{"formula": "Ca2PtAu5Al4", "sg": "Cmmm, orthorhombic", "xc": "DFT-PBEsol", "heat of formation [eV atom⁻¹]": -0.63}
{"formula": "Sn2Ge4Si3C3", "sg": "Cm, monoclinic", "xc": "hybrid DFT (HSE06)", "heat of formation [eV atom⁻¹]": 0.63}